MACE-MPA-0 (machine-learned potential) run on Cr3Si (trichromium silicide) (Fm-3m) finished: wavenumber of the lowest-lying optical phonon at the Brillouin zone centre (negative if imaginary) = 140.4 cm^-1